Task: estimate the OFR2 result for Au2 Rh1 Ru1 in I-4m2, no. 119.
Answer: average volume per atom 15.2 Å³ per atom

Task: estimate the r2SCAN+rVV10 result for Ga4 N1 P2 Sb1 in P3m1, no. 156.
Answer: D(E) averaged from about 0.2 eV below to about 0.2 eV above EF 0.096 states/eV per atom

Task: estimate the PET-OMAD-S (machine-learned potential) result for RbKNaRhH6 in P3m1.
Answer: formation energy from the elements -0.36 eV atom⁻¹

Task: estimate the r2SCAN+rVV10 result for Ca3 Ir6 Lu2 Y1 in Cmmm, no. 65.
Answer: D(E) averaged from about 0.4 eV below to about 0.4 eV above EF 0.372 states/eV per atom

Task: estimate the HISS result for Sc4MoWN8 in F222.
Answer: calculated band gap Eg 2.17 eV

Task: estimate the DFT-PBEsol result for Al1 Au1 Se2 in P2/c, no. 13.
Answer: electron band mass 0.20 m₀

Task: estimate the r2SCAN+D3(BJ) result for AlSbSe3 in C2/m (on the lattice of AlAsSe3).
Answer: lowest ω_opt(Γ) (< 0 if imaginary) 40.01 cm-1

Task: estimate the DFT-PBEsol result for La6 Mo1 O12 in R-3, no. 148 (pressurized to 8 GPa).
Answer: lowest ω_opt(Γ) (< 0 if imaginary) 89.82 cm-1, average electronic part of the relative permittivity 5.163, directionally averaged long-wavelength refractive index 2.272 and signed birefringence (nε − nω) -0.082